Simulation summary

r2SCAN+rVV10 gives LiYIn<sub>2</sub>Cl<sub>6</sub> in P2<sub>1</sub>/c a mean Bader basin volume (Li) of 3.7 Å³, a mean Bader basin volume (Y) of 13.6 Å³, a mean Bader basin volume (In) of 29.9 Å³ and a mean Bader basin volume (Cl) of 30.6 Å³.
r2SCAN+rVV10 predicts that ZrTaTe<sub>4</sub> in C2/m has a mean Bader basin volume (Zr) of 14.8 Å³, a mean Bader basin volume (Ta) of 16.2 Å³ and a mean Bader basin volume (Te) of 35.6 Å³.
r²SCAN gives Sc2S in Pnma a mean Bader basin volume (Sc) of 15.6 Å³ and a mean Bader basin volume (S) of 24.7 Å³.
r²SCAN predicts that Yb<sub>2</sub>Au<sub>3</sub>In<sub>5</sub> in Cmc2<sub>1</sub> has a mean Bader basin volume (Yb) of 17.5 Å³, a mean Bader basin volume (Au) of 27.2 Å³ and a mean Bader basin volume (In) of 22.4 Å³.
r²SCAN predicts that Ba8Au3 in R-3 has a mean Bader basin volume (Ba) of 46.2 Å³ and a mean Bader basin volume (Au) of 56.6 Å³.
r2SCAN+rVV10 predicts that C<sub>5</sub>H<sub>5</sub>ClN<sub>2</sub> in P2<sub>1</sub>/c has a mean Bader basin volume (C) of 9.8 Å³, a mean Bader basin volume (H) of 5.3 Å³, a mean Bader basin volume (N) of 16.4 Å³ and a mean Bader basin volume (Cl) of 29.6 Å³.
r²SCAN gives Ba<sub>3</sub>Pd<sub>8</sub>Pt in R-3m a mean Bader basin volume (Ba) of 23.0 Å³, a mean Bader basin volume (Pd) of 19.1 Å³ and a mean Bader basin volume (Pt) of 22.2 Å³.
r²SCAN gives Sr<sub>2</sub>ScPd<sub>3</sub>Sb<sub>4</sub> in P-4m2 a mean Bader basin volume (Sr) of 20.0 Å³, a mean Bader basin volume (Sc) of 12.7 Å³, a mean Bader basin volume (Pd) of 24.0 Å³ and a mean Bader basin volume (Sb) of 30.1 Å³.
r2SCAN+rVV10 gives Sr2GeSe4 in Ama2 a mean Bader basin volume (Sr) of 20.0 Å³, a mean Bader basin volume (Ge) of 15.1 Å³ and a mean Bader basin volume (Se) of 36.4 Å³.
r2SCAN+rVV10 predicts that Mg2Te3 in C2/c has a mean Bader basin volume (Mg) of 7.2 Å³ and a mean Bader basin volume (Te) of 43.3 Å³.
r2SCAN+U predicts that knorringite (Mg<sub>3</sub>Cr<sub>2</sub>Si<sub>3</sub>O<sub>12</sub>) has a mean Bader basin volume (Mg) of 5.1 Å³, a mean Bader basin volume (Cr) of 7.3 Å³, a mean Bader basin volume (Si) of 2.8 Å³ and a mean Bader basin volume (O) of 13.1 Å³.
r²SCAN predicts that Lu<sub>4</sub>C<sub>7</sub> in P2<sub>1</sub>/c has a mean Bader basin volume (Lu) of 13.1 Å³ and a mean Bader basin volume (C) of 13.4 Å³.